First-principles data

Within AM05, ordered Mn₃In₀.₅Ga₀.₅C (Fm-3m) is found to have a density of states N(E) averaged over approximately E_F ± 0.2 eV of 1.147 states/eV per atom, a degree of spin polarisation around E_F of -11.37 % and a maximum spin magnetic moment on a single atom of 2.638 μ_B.